Simulation summary

We ran optB88-vdW on TaWTe4 (space group P-6m2) and found that its N(E) within ~0.2 eV of E_F is 0.533 states/eV per atom.

We ran PW91 on PtPdCo2Ge4 (space group Pm) and found that its calculated E_g is 0.00 eV.

When ScTaInC (space group P63mc) (-1.6% biaxial strain parallel to (0001)) is calculated with GGA-PBEsol, the calculated E_g is 0.00 eV.

We ran GGA-PBEsol on Sb2S2Te (space group I4/mmm) (remark: doubtful) and found that its N(E) within ~0.2 eV of E_F is 0.148 states/eV per atom.

We ran HSE06@PBE on ordered Sn0.25Si0.75O2 (space group C2/m) ((010) in-plane biaxial strain of +2%, no out-of-plane cell relaxation) and found that its calculated direct band gap is 4.934 eV.

When ordered ZnSe0.5Te0.5 (space group P-4m2) is calculated with GGA-PBE (remark: without LO-TO splitting), the highest optical phonon frequency at Γ is 184 1/cm.

We ran PET-OMat-S (machine-learned potential) on PdNi (space group P4/nmm) and found that its C44 is 102.6 GPa, its Voigt-Reuss-Hill Poisson ratio ν_VRH is 0.339, its longitudinal wave velocity of the polycrystalline aggregate is 5.032 km s⁻¹, its v_t (polycrystal) is 2.482 km s⁻¹ and its Debye characteristic temperature from elastic data is 351.9 K.

When cubic Laves phase NaAu2 is calculated with r²SCAN, the density of states at the Fermi level is 0.224 states/eV per atom.